Relaxed structures from a DFT study of interstitial H near the interface of h-BN on monolayer WSe2

They can include metastable forms and reference structures, such as a clean host or a free molecule. Learned potentials proposed many of the starting structures, and made any amorphous part.

A periodic cell (B84HN84Se32W16, charge +1), relaxed in r2SCAN+rVV10:
217
Lattice="13.1978 0 0 0 11.4296 0 0 0 16.7688" pbc="T T T"
Se 2.85 2.825 1.599
Se 6.153 2.83 1.641
Se 9.453 2.825 1.597
Se 12.753 2.83 1.594
Se 1.208 5.684 1.595
Se 4.502 5.689 1.596
Se 7.808 5.688 1.596
Se 11.103 5.684 1.593
Se 2.853 8.546 1.594
Se 6.152 8.542 1.597
Se 9.455 8.546 1.593
Se 12.751 8.539 1.592
Se 1.204 11.4 1.593
Se 4.506 11.398 1.6
Se 7.805 11.398 1.597
Se 11.107 11.399 1.594
W 1.202 1.875 3.26
W 4.492 1.868 3.273
W 7.817 1.867 3.27
W 11.106 1.875 3.26
W 2.857 4.732 3.263
W 9.454 4.731 3.261
W 12.754 4.733 3.258
W 6.155 4.753 3.268
W 1.205 7.59 3.258
W 4.502 7.592 3.26
W 7.807 7.592 3.26
W 11.103 7.59 3.257
W 2.855 10.449 3.26
W 6.156 10.448 3.264
W 9.456 10.449 3.26
W 12.755 10.445 3.257
Se 2.845 2.827 4.932
Se 6.155 2.833 4.925
Se 9.458 2.826 4.931
Se 12.752 2.831 4.925
Se 1.205 5.686 4.924
Se 4.501 5.691 4.932
Se 7.81 5.69 4.93
Se 11.105 5.686 4.925
Se 2.852 8.546 4.925
Se 6.152 8.54 4.926
Se 9.457 8.546 4.924
Se 12.75 8.539 4.923
Se 1.203 11.399 4.926
Se 4.504 11.393 4.932
Se 7.808 11.395 4.933
Se 11.108 11.398 4.924
N 11.595 7.342 8.347
B 2.639 0.538 8.361
B 9.239 0.538 8.361
N 4.053 0.811 8.379
N 10.652 0.811 8.371
B 0.282 1.355 8.365
B 6.881 1.355 8.374
N 1.697 1.627 8.355
N 8.295 1.627 8.36
B 4.525 2.171 8.389
B 11.124 2.171 8.38
N 5.939 2.443 8.401
N 12.538 2.442 8.388
B 2.168 2.988 8.363
B 8.768 2.988 8.365
N 3.583 3.26 8.383
N 10.182 3.26 8.378
B 6.41 3.803 8.376
B 13.009 3.803 8.367
N 1.225 4.076 8.357
N 7.824 4.076 8.363
B 4.054 4.62 8.369
B 10.653 4.62 8.362
N 5.468 4.892 8.367
N 12.067 4.892 8.356
B 1.696 5.437 8.361
B 8.295 5.437 8.363
N 3.11 5.709 8.361
N 9.709 5.709 8.357
B 5.939 6.253 8.362
B 12.538 6.253 8.354
N 0.754 6.526 8.368
N 7.352 6.526 8.373
B 3.582 7.07 8.367
B 10.181 7.07 8.362
N 4.996 7.342 8.355
B 1.226 7.886 8.377
B 7.825 7.886 8.38
N 2.639 8.157 8.388
N 9.238 8.157 8.386
B 5.468 8.703 8.362
B 12.067 8.702 8.355
N 0.283 8.975 8.371
N 6.882 8.975 8.377
B 3.111 9.518 8.369
B 9.71 9.518 8.366
N 4.525 9.791 8.36
N 11.124 9.791 8.352
B 0.754 10.335 8.36
B 7.353 10.335 8.366
N 2.169 10.607 8.359
N 8.768 10.607 8.361
B 4.996 11.152 8.367
B 11.595 11.152 8.358
N 6.41 11.424 8.366
N 13.009 11.424 8.356
B 13.008 0 11.621
N 2.638 0.544 11.635
N 9.237 0.544 11.634
B 4.051 0.815 11.64
B 10.652 0.817 11.623
N 0.282 1.361 11.626
B 1.694 1.633 11.628
B 8.296 1.633 11.639
N 11.122 2.177 11.627
B 5.937 2.449 11.646
B 12.537 2.45 11.622
N 2.167 2.994 11.636
N 8.765 2.994 11.641
B 3.579 3.267 11.64
B 10.181 3.266 11.626
N 13.008 3.81 11.625
B 1.223 4.083 11.625
B 7.825 4.083 11.638
N 4.052 4.626 11.642
N 10.651 4.627 11.626
B 5.465 4.9 11.638
B 12.066 4.899 11.621
N 1.695 5.443 11.628
N 8.294 5.442 11.632
B 3.108 5.716 11.627
B 9.709 5.715 11.622
N 5.937 6.259 11.633
N 12.536 6.259 11.623
B 0.752 6.532 11.621
B 7.352 6.532 11.624
N 3.58 7.075 11.627
N 10.179 7.076 11.622
B 4.994 7.348 11.623
B 11.594 7.348 11.619
N 1.224 7.892 11.624
N 7.822 7.892 11.623
B 2.637 8.164 11.622
B 9.237 8.164 11.619
N 5.466 8.708 11.627
N 12.065 8.709 11.622
B 0.281 8.98 11.62
B 6.88 8.98 11.622
N 3.109 9.525 11.627
N 9.708 9.525 11.623
B 4.522 9.796 11.626
B 11.123 9.797 11.62
N 0.752 10.341 11.624
N 7.351 10.341 11.633
B 2.166 10.613 11.624
B 8.766 10.613 11.625
N 4.995 11.157 11.642
N 11.594 11.158 11.623
B 6.409 11.428 11.639
N 6.88 1.361 11.661
N 4.524 2.177 11.661
N 6.409 3.81 11.66
B 2.625 0.538 14.883
B 9.253 0.533 14.881
N 4.05 0.817 14.887
N 10.656 0.814 14.875
B 6.923 1.315 14.937
B 0.277 1.357 14.883
N 1.694 1.631 14.89
N 8.3 1.629 14.901
B 4.466 2.166 14.925
B 11.126 2.174 14.87
N 12.536 2.447 14.865
B 2.153 2.992 14.882
B 8.778 2.995 14.893
N 3.58 3.266 14.882
N 10.181 3.265 14.877
B 13.006 3.808 14.883
B 6.432 3.869 14.922
N 1.224 4.081 14.891
N 7.828 4.086 14.889
B 4.049 4.633 14.891
B 10.656 4.628 14.886
N 5.471 4.903 14.886
N 12.067 4.897 14.896
B 1.694 5.443 14.892
B 8.306 5.457 14.872
N 3.114 5.713 14.894
N 9.713 5.716 14.884
B 5.945 6.276 14.872
B 12.54 6.258 14.898
N 0.756 6.53 14.888
N 7.356 6.534 14.862
B 3.584 7.078 14.882
B 10.187 7.077 14.883
N 11.599 7.346 14.905
N 4.999 7.352 14.885
B 1.227 7.891 14.878
B 7.832 7.895 14.858
N 2.643 8.163 14.867
N 9.243 8.163 14.86
B 5.473 8.711 14.881
B 12.071 8.706 14.898
N 0.286 8.979 14.885
N 6.887 8.98 14.863
B 3.111 9.522 14.882
B 9.718 9.519 14.879
N 4.528 9.8 14.895
N 11.128 9.794 14.898
B 0.753 10.337 14.889
B 7.365 10.33 14.873
N 2.169 10.611 14.887
N 8.773 10.61 14.881
B 4.995 11.151 14.897
B 11.599 11.153 14.89
N 6.415 11.427 14.895
N 13.01 11.427 14.895
N 5.939 2.45 15.173
H 5.951 2.481 16.236

A periodic cell (B84HN84Se32W16, charge -1), relaxed in r2SCAN+rVV10:
217
Lattice="13.1978 0 0 0 11.4296 0 0 0 16.7688" pbc="T T T"
H 4.88 10.71 0.447
Se 3.7 10.031 1.423
Se 1.934 1.399 1.581
Se 5.247 1.4 1.564
Se 8.554 1.404 1.577
Se 11.848 1.387 1.592
Se 0.298 4.264 1.587
Se 3.595 4.264 1.589
Se 6.891 4.26 1.58
Se 10.196 4.26 1.585
Se 1.942 7.149 1.612
Se 5.237 7.108 1.582
Se 8.545 7.118 1.583
Se 11.851 7.118 1.605
Se 0.331 9.949 1.613
Se 6.903 9.976 1.567
Se 10.203 9.97 1.585
W 3.605 0.409 3.206
W 6.895 0.45 3.23
W 10.191 0.443 3.25
W 1.948 3.305 3.248
W 8.541 3.308 3.245
W 11.844 3.303 3.249
W 6.896 6.164 3.244
W 5.219 9.049 3.208
W 0.296 0.429 3.258
W 5.247 3.306 3.252
W 0.297 6.154 3.268
W 3.579 6.166 3.258
W 10.19 6.162 3.254
W 1.937 9.009 3.34
W 8.552 9.021 3.255
W 11.841 9.025 3.268
Se 1.958 1.39 4.901
Se 5.231 1.382 4.893
Se 8.537 1.401 4.907
Se 11.841 1.395 4.912
Se 0.294 4.241 4.919
Se 3.597 4.254 4.914
Se 6.89 4.262 4.911
Se 10.191 4.254 4.912
Se 5.244 7.129 4.898
Se 8.535 7.113 4.915
Se 11.839 7.111 4.923
Se 3.608 9.981 4.923
Se 6.876 9.972 4.893
Se 10.184 9.977 4.925
Se 1.938 7.086 4.953
Se 0.276 9.976 4.952
N 3.834 0.403 8.345
N 10.433 0.403 8.348
B 4.305 1.764 8.348
B 3.833 4.213 8.348
N 5.248 4.485 8.348
B 8.076 5.029 8.349
N 7.133 6.118 8.342
B 7.133 9.928 8.345
N 8.547 10.2 8.35
B 4.776 10.744 8.35
B 2.419 0.131 8.357
B 9.018 0.131 8.354
B 0.063 0.948 8.375
B 6.662 0.948 8.364
N 1.476 1.219 8.384
N 8.075 1.219 8.379
B 10.905 1.764 8.356
N 5.72 2.037 8.365
N 12.319 2.037 8.378
B 1.948 2.579 8.367
B 8.547 2.579 8.364
N 3.362 2.852 8.352
N 9.961 2.852 8.356
B 6.191 3.397 8.355
B 12.79 3.397 8.367
N 1.007 3.668 8.373
N 7.606 3.668 8.363
B 10.432 4.213 8.353
N 11.847 4.485 8.359
B 1.477 5.029 8.358
N 2.891 5.302 8.361
N 9.49 5.302 8.36
B 5.718 5.846 8.352
B 12.318 5.846 8.366
N 0.534 6.118 8.357
B 3.362 6.662 8.373
B 9.961 6.663 8.375
N 4.776 6.934 8.381
N 11.375 6.934 8.394
B 1.006 7.479 8.363
B 7.605 7.479 8.35
N 2.42 7.752 8.381
N 9.019 7.752 8.374
B 5.248 8.294 8.364
B 11.847 8.294 8.377
N 0.063 8.566 8.367
N 6.662 8.566 8.351
B 2.892 9.111 8.366
B 9.491 9.111 8.363
N 4.306 9.383 8.37
N 10.905 9.383 8.374
B 0.534 9.928 8.358
N 1.948 10.2 8.356
B 11.376 10.744 8.358
N 6.19 11.017 8.353
N 12.789 11.017 8.368
N 2.419 0.136 11.616
N 9.018 0.136 11.619
B 3.833 0.408 11.612
B 10.432 0.408 11.625
N 0.062 0.952 11.626
N 6.661 0.953 11.609
B 1.476 1.224 11.622
B 8.075 1.224 11.616
N 4.304 1.769 11.612
N 10.903 1.769 11.628
B 5.718 2.041 11.612
B 12.317 2.041 11.629
N 1.948 2.585 11.623
N 8.546 2.585 11.621
B 3.362 2.857 11.619
B 9.96 2.857 11.627
N 6.19 3.402 11.616
N 12.789 3.402 11.631
B 1.005 3.674 11.628
B 7.604 3.674 11.62
N 3.833 4.218 11.62
N 10.432 4.218 11.631
B 5.247 4.49 11.619
B 11.846 4.49 11.633
N 1.476 5.034 11.629
N 8.075 5.034 11.624
B 2.89 5.307 11.624
B 9.489 5.307 11.629
N 5.718 5.851 11.62
N 12.317 5.851 11.634
B 0.533 6.123 11.631
B 7.132 6.123 11.621
N 3.362 6.667 11.622
N 9.96 6.667 11.63
B 4.776 6.94 11.619
B 11.374 6.939 11.632
N 1.005 7.484 11.629
N 7.604 7.484 11.62
B 2.419 7.756 11.623
B 9.018 7.756 11.624
N 5.247 8.3 11.613
N 11.846 8.3 11.631
B 0.062 8.572 11.629
B 6.661 8.572 11.614
N 2.89 9.116 11.617
N 9.489 9.116 11.623
B 4.304 9.389 11.612
B 10.903 9.389 11.628
N 0.533 9.933 11.625
N 7.132 9.933 11.61
B 1.948 10.205 11.62
B 8.546 10.205 11.617
N 4.776 10.749 11.606
N 11.374 10.749 11.627
B 6.189 11.021 11.609
B 12.789 11.021 11.627
B 6.667 0.95 14.839
N 8.081 1.223 14.849
N 4.309 9.385 14.836
N 6.198 11.02 14.819
B 2.424 0.135 14.861
B 9.023 0.134 14.881
N 3.837 0.407 14.85
N 10.437 0.406 14.907
B 0.068 0.951 14.881
N 1.48 1.222 14.853
B 4.31 1.766 14.865
B 10.909 1.767 14.905
N 5.724 2.04 14.851
N 12.323 2.04 14.887
B 1.953 2.582 14.877
B 8.552 2.582 14.881
N 3.367 2.855 14.882
N 9.966 2.855 14.904
B 6.195 3.399 14.881
B 12.794 3.4 14.9
N 1.011 3.671 14.89
N 7.61 3.671 14.883
B 3.838 4.216 14.897
B 10.437 4.216 14.913
N 5.252 4.488 14.896
N 11.851 4.488 14.913
B 1.481 5.032 14.906
B 8.08 5.032 14.905
N 2.895 5.305 14.894
N 9.494 5.305 14.904
B 5.722 5.849 14.892
B 12.322 5.849 14.909
N 0.538 6.121 14.915
N 7.137 6.121 14.906
B 3.366 6.666 14.874
B 9.965 6.666 14.892
N 4.78 6.937 14.856
N 11.379 6.937 14.883
B 1.011 7.482 14.901
B 7.609 7.483 14.893
N 2.424 7.754 14.867
N 9.023 7.755 14.88
B 5.251 8.298 14.856
B 11.851 8.298 14.895
N 0.067 8.57 14.901
N 6.666 8.57 14.873
B 2.896 9.114 14.862
B 9.495 9.115 14.886
N 10.91 9.386 14.889
B 0.539 9.931 14.896
B 7.137 9.932 14.86
N 1.952 10.203 14.871
N 8.553 10.203 14.877
B 4.783 10.747 14.861
B 11.38 10.747 14.905
N 12.794 11.02 14.896

A periodic cell (B84HN84Se32W16, charge -1), relaxed in r2SCAN+rVV10:
217
Lattice="13.1978 0 0 0 11.4296 0 0 0 16.7688" pbc="T T T"
H 7.563 10.051 0.451
Se 8.746 9.361 1.423
Se 0.597 0.717 1.593
Se 3.894 0.727 1.577
Se 7.197 0.729 1.563
Se 10.514 0.722 1.582
Se 2.26 3.584 1.583
Se 5.56 3.583 1.579
Se 8.86 3.588 1.587
Se 12.152 3.587 1.591
Se 0.598 6.442 1.605
Se 3.901 6.445 1.584
Se 7.213 6.43 1.58
Se 10.503 6.482 1.613
Se 2.244 9.294 1.587
Se 5.549 9.301 1.565
Se 12.121 9.274 1.61
W 0.612 2.631 3.25
W 3.911 2.63 3.245
W 10.502 2.627 3.249
W 5.552 5.49 3.243
W 7.228 8.371 3.205
W 5.555 11.203 3.229
W 8.84 11.169 3.208
W 7.207 2.634 3.252
W 2.261 5.485 3.254
W 8.871 5.491 3.257
W 12.15 5.483 3.267
W 0.607 8.349 3.268
W 3.902 8.346 3.255
W 10.517 8.341 3.339
W 2.256 11.2 3.25
W 12.154 11.181 3.259
Se 0.604 0.725 4.912
Se 3.911 0.723 4.907
Se 7.212 0.712 4.894
Se 10.491 0.713 4.902
Se 2.265 3.577 4.914
Se 5.559 3.587 4.91
Se 8.858 3.579 4.915
Se 12.154 3.567 4.917
Se 0.61 6.434 4.922
Se 3.912 6.441 4.915
Se 7.206 6.452 4.898
Se 2.264 9.3 4.924
Se 5.577 9.296 4.894
Se 8.837 9.305 4.92
Se 10.508 6.418 4.952
Se 12.179 9.302 4.955
B 7.056 1.144 8.346
N 6.113 2.233 8.348
N 3.757 3.05 8.347
B 4.228 4.411 8.35
B 5.642 8.493 8.348
N 7.056 8.764 8.347
B 7.527 10.125 8.348
B 2.814 0.329 8.366
B 9.413 0.329 8.364
N 4.228 0.601 8.384
N 10.827 0.601 8.389
B 0.457 1.144 8.356
N 1.871 1.418 8.357
N 8.47 1.417 8.351
B 4.699 1.96 8.356
B 11.298 1.96 8.362
N 12.712 2.233 8.359
B 2.342 2.778 8.354
B 8.941 2.778 8.351
N 10.355 3.05 8.351
B 6.584 3.594 8.354
B 13.183 3.594 8.363
N 1.398 3.867 8.374
N 7.997 3.866 8.368
B 10.826 4.411 8.357
N 5.641 4.684 8.357
N 12.24 4.684 8.368
B 1.87 5.227 8.377
B 8.469 5.227 8.373
N 3.284 5.498 8.363
N 9.883 5.498 8.37
B 6.114 6.044 8.361
B 12.713 6.044 8.375
N 0.929 6.315 8.398
N 7.528 6.315 8.385
B 3.757 6.859 8.352
B 10.355 6.859 8.358
N 5.171 7.132 8.351
N 11.77 7.132 8.365
B 1.4 7.676 8.368
B 7.998 7.676 8.358
N 2.814 7.948 8.358
N 9.413 7.948 8.356
B 12.24 8.493 8.363
N 0.457 8.764 8.36
B 3.285 9.309 8.358
B 9.883 9.309 8.361
N 4.698 9.581 8.365
N 11.297 9.581 8.378
B 0.928 10.125 8.358
N 2.342 10.399 8.364
N 8.941 10.399 8.363
B 5.17 10.941 8.367
B 11.769 10.942 8.377
N 6.584 11.213 8.357
N 13.183 11.213 8.368
N 2.812 0.33 11.624
N 9.411 0.33 11.616
B 4.226 0.602 11.619
B 10.825 0.602 11.623
N 0.455 1.146 11.63
N 7.054 1.146 11.612
B 1.869 1.418 11.628
B 8.468 1.418 11.616
N 4.698 1.963 11.619
N 11.296 1.963 11.627
B 6.112 2.235 11.616
B 12.71 2.235 11.63
N 2.341 2.779 11.629
N 8.94 2.779 11.62
B 3.755 3.051 11.625
B 10.354 3.051 11.625
N 6.583 3.596 11.618
N 13.182 3.595 11.633
B 1.398 3.868 11.632
B 7.997 3.868 11.619
N 4.226 4.412 11.624
N 10.825 4.412 11.628
B 5.64 4.684 11.62
B 12.239 4.684 11.632
N 1.87 5.228 11.632
N 8.469 5.228 11.619
B 3.284 5.501 11.627
B 9.882 5.501 11.623
N 6.112 6.045 11.617
N 12.71 6.045 11.632
B 0.927 6.317 11.632
B 7.526 6.317 11.616
N 3.755 6.861 11.623
N 10.354 6.861 11.623
B 5.169 7.133 11.617
B 11.768 7.133 11.628
N 1.398 7.678 11.63
N 7.997 7.678 11.612
B 2.812 7.95 11.625
B 9.411 7.95 11.617
N 5.64 8.494 11.611
N 12.239 8.494 11.627
B 0.455 8.766 11.629
B 7.054 8.766 11.61
N 3.283 9.31 11.621
N 9.882 9.31 11.616
B 4.698 9.582 11.615
B 11.296 9.582 11.623
N 0.927 10.127 11.629
N 7.526 10.127 11.606
B 2.341 10.399 11.625
B 8.94 10.399 11.613
N 5.169 10.943 11.612
N 11.768 10.943 11.625
B 6.583 11.215 11.611
B 13.182 11.215 11.628
N 4.229 0.596 14.85
N 7.529 6.31 14.841
B 7.999 7.671 14.85
N 7.057 8.757 14.838
N 8.944 10.393 14.842
B 5.173 10.937 14.846
N 6.584 11.21 14.832
B 2.816 0.324 14.885
B 9.415 0.323 14.86
N 10.829 0.596 14.854
B 0.458 1.139 14.908
B 7.057 1.138 14.867
N 1.873 1.413 14.904
N 8.472 1.412 14.877
B 4.701 1.956 14.881
B 11.299 1.955 14.895
N 6.114 2.229 14.879
N 12.713 2.228 14.907
B 2.343 2.773 14.906
B 8.942 2.772 14.894
N 3.758 3.045 14.904
N 10.357 3.044 14.907
B 6.585 3.589 14.885
B 13.184 3.59 14.906
N 1.4 3.862 14.894
N 7.999 3.861 14.877
B 4.229 4.406 14.901
B 10.827 4.406 14.908
N 5.643 4.679 14.885
N 12.242 4.679 14.903
B 1.872 5.222 14.891
B 8.47 5.222 14.872
N 3.286 5.494 14.895
N 9.885 5.493 14.89
B 6.115 6.039 14.87
B 12.714 6.039 14.898
N 0.93 6.311 14.878
B 3.758 6.855 14.896
B 10.356 6.855 14.891
N 5.172 7.127 14.878
N 11.771 7.127 14.899
B 1.401 7.671 14.901
N 2.816 7.943 14.899
N 9.414 7.942 14.864
B 5.644 8.488 14.861
B 12.242 8.488 14.898
N 0.459 8.76 14.909
B 3.287 9.305 14.888
B 9.885 9.304 14.861
N 4.7 9.577 14.857
N 11.299 9.576 14.868
B 0.93 10.12 14.907
B 7.528 10.121 14.866
N 2.344 10.394 14.893
B 11.77 10.936 14.874
N 13.185 11.208 14.895

A periodic cell (B84HN84Se32W16, charge +1), relaxed in r2SCAN+rVV10:
217
Lattice="13.1978 0 0 0 11.4296 0 0 0 16.7688" pbc="T T T"
Se 0.112 0.879 1.588
Se 3.408 0.88 1.591
Se 6.712 0.883 1.591
Se 10.008 0.876 1.587
Se 1.762 3.736 1.587
Se 5.06 3.737 1.589
Se 8.363 3.736 1.586
Se 11.659 3.733 1.584
Se 0.11 6.591 1.586
Se 3.409 6.594 1.591
Se 6.711 6.59 1.589
Se 10.011 6.594 1.586
Se 1.758 9.449 1.591
Se 8.362 9.449 1.589
Se 11.662 9.449 1.586
Se 5.062 9.452 1.637
W 11.659 5.638 3.25
W 0.112 2.784 3.251
W 3.411 2.784 3.253
W 6.714 2.786 3.253
W 10.012 2.782 3.25
W 1.761 5.641 3.253
W 5.061 5.642 3.255
W 8.362 5.64 3.252
W 0.112 8.496 3.253
W 3.398 8.491 3.264
W 6.727 8.488 3.261
W 10.013 8.499 3.252
W 1.762 11.355 3.256
W 5.062 11.374 3.264
W 8.36 11.354 3.255
W 11.661 11.354 3.251
Se 0.109 0.881 4.917
Se 3.406 0.883 4.925
Se 6.715 0.886 4.924
Se 10.011 0.878 4.917
Se 1.76 3.736 4.918
Se 5.06 3.735 4.919
Se 8.365 3.736 4.917
Se 11.659 3.734 4.917
Se 0.108 6.591 4.917
Se 3.408 6.589 4.925
Se 6.713 6.587 4.924
Se 10.012 6.594 4.916
Se 1.753 9.45 4.925
Se 8.366 9.449 4.924
Se 11.661 9.45 4.918
Se 5.064 9.451 4.917
B 11.438 1.92 8.346
N 12.852 2.193 8.347
N 10.494 3.008 8.343
B 10.966 4.369 8.348
B 10.495 6.818 8.349
N 11.909 7.091 8.348
N 9.552 7.907 8.35
B 2.954 0.288 8.362
B 9.553 0.288 8.355
N 4.368 0.559 8.369
N 10.967 0.559 8.359
B 0.596 1.103 8.352
B 7.195 1.103 8.355
N 2.01 1.376 8.354
N 8.609 1.376 8.351
B 4.839 1.92 8.354
N 6.253 2.193 8.353
B 2.481 2.737 8.363
B 9.08 2.737 8.359
N 3.896 3.008 8.351
B 0.125 3.553 8.362
B 6.725 3.553 8.365
N 1.539 3.825 8.386
N 8.138 3.825 8.384
B 4.368 4.369 8.356
N 5.782 4.642 8.36
N 12.381 4.642 8.353
B 2.011 5.185 8.371
B 8.61 5.185 8.368
N 3.425 5.457 8.363
N 10.024 5.457 8.355
B 6.253 6.002 8.359
B 12.852 6.002 8.353
N 1.069 6.274 8.361
N 7.668 6.274 8.363
B 3.896 6.818 8.358
N 5.31 7.091 8.359
B 1.539 7.635 8.353
B 8.139 7.635 8.352
N 2.953 7.908 8.358
B 5.781 8.451 8.37
B 12.379 8.451 8.361
N 0.596 8.723 8.351
N 7.195 8.723 8.355
B 3.425 9.268 8.374
B 10.024 9.268 8.365
N 4.838 9.54 8.399
N 11.437 9.54 8.386
B 1.068 10.084 8.357
B 7.667 10.084 8.358
N 2.482 10.357 8.366
N 9.081 10.357 8.359
B 5.31 10.9 8.379
B 11.909 10.9 8.369
N 0.125 11.172 8.36
N 6.724 11.172 8.366
N 2.951 0.291 11.637
N 9.55 0.291 11.619
B 4.364 0.564 11.632
B 10.964 0.564 11.614
N 0.594 1.107 11.622
N 7.193 1.107 11.626
B 2.007 1.38 11.621
B 8.608 1.38 11.616
N 4.836 1.923 11.627
N 11.435 1.924 11.617
B 6.25 2.196 11.618
B 12.849 2.196 11.615
N 2.479 2.74 11.621
N 9.078 2.74 11.615
B 3.892 3.012 11.617
B 10.493 3.013 11.613
N 0.122 3.557 11.618
N 6.721 3.556 11.617
B 1.536 3.829 11.615
B 8.136 3.829 11.612
N 4.364 4.372 11.62
N 10.964 4.373 11.615
B 5.779 4.644 11.615
B 12.377 4.645 11.613
N 2.008 5.189 11.62
N 8.607 5.189 11.616
B 3.421 5.46 11.619
B 10.022 5.461 11.612
N 6.25 6.005 11.625
N 12.849 6.006 11.617
B 1.065 6.277 11.617
B 7.665 6.277 11.617
N 3.893 6.822 11.634
N 10.493 6.822 11.616
B 5.307 7.092 11.631
B 11.907 7.094 11.614
N 1.537 7.638 11.628
N 8.136 7.639 11.626
B 2.95 7.909 11.632
B 9.551 7.911 11.616
N 12.378 8.455 11.619
B 0.593 8.727 11.621
B 7.195 8.727 11.631
N 10.021 9.271 11.619
B 4.836 9.543 11.639
B 11.436 9.544 11.615
N 1.066 10.088 11.629
N 7.664 10.088 11.634
B 2.478 10.361 11.634
B 9.08 10.36 11.619
N 11.907 10.904 11.619
B 0.122 11.177 11.619
B 6.724 11.177 11.631
N 5.779 8.455 11.654
N 3.422 9.271 11.655
N 5.308 10.904 11.654
N 8.141 3.824 14.849
B 2.948 0.295 14.888
B 9.555 0.289 14.881
N 4.37 0.565 14.877
N 10.966 0.558 14.882
B 0.593 1.103 14.889
B 7.204 1.117 14.871
N 2.012 1.375 14.89
N 8.611 1.377 14.88
B 4.843 1.936 14.87
B 11.438 1.919 14.894
N 6.255 2.195 14.871
N 12.853 2.191 14.896
B 2.482 2.74 14.874
B 9.085 2.738 14.875
N 3.897 3.013 14.877
N 10.497 3.007 14.897
B 0.126 3.552 14.88
B 6.731 3.556 14.859
N 1.541 3.825 14.856
B 4.371 4.372 14.873
B 10.969 4.367 14.891
N 5.785 4.641 14.864
N 12.382 4.64 14.889
B 2.009 5.184 14.865
B 8.617 5.181 14.862
N 3.427 5.46 14.876
N 10.026 5.455 14.881
B 6.264 5.991 14.862
B 12.849 5.999 14.883
N 1.068 6.272 14.872
N 7.671 6.271 14.862
B 3.893 6.812 14.887
B 10.498 6.813 14.884
N 5.313 7.088 14.881
N 11.909 7.089 14.888
B 1.524 7.629 14.876
B 8.152 7.624 14.87
N 2.949 7.907 14.89
N 9.555 7.905 14.879
B 5.822 8.405 14.916
B 12.373 8.448 14.873
N 0.592 8.722 14.88
N 7.199 8.719 14.885
B 3.364 9.257 14.924
B 10.025 9.265 14.87
N 11.435 9.539 14.853
B 1.051 10.083 14.874
B 7.676 10.085 14.886
N 2.478 10.357 14.884
N 9.079 10.356 14.88
B 11.904 10.899 14.868
B 5.331 10.959 14.914
N 0.122 11.171 14.876
N 6.726 11.176 14.879
N 4.839 9.541 15.159
H 4.859 9.537 16.224
